| compound | case | theory | remark | Ns↑ − Ns↓ in the atom's PAW sphere [electrons] | atomic p spin population (PAW sphere) [electrons] | d-orbital spin population in the atom's PAW sphere [electrons] |
|---|---|---|---|---|---|---|
| InGaZnO4 in a low-density amorphous state at 5.53 g/cm³ | Zn atom (neighbours O at 1.85, 1.97 and 2.02 Å; nearest metal Zn at 2.97 Å; 4.24 Å from the defect) at an O vacancy holding one H (charge 0; as H on metal; the missing O was bonded to 1 In and 2 Ga; nearest metals Ga at 1.7 Å, In at 2.3 Å, Ga at 2.5 Å, Ga at 3.5 Å and Zn at 3.6 Å) | r²SCAN | a learned potential made the glass; it may ionize in a larger cell; this form is never the stable one in HSE06 | 0.027 | 0.031 | 0.012 |